We ran SOGGA on the (010) surface of Ag2ZnF5 (Cmcm) (10.8 Å film) and found that its DOS within ~0.2 eV of EF is 0.498 states/eV per atom. We ran HSE06 on In₃Se₂S₂(010) surface (C2/m) (5.8 Å film) and found that its DOS within ~0.2 eV of EF is 0.201 states/eV per atom.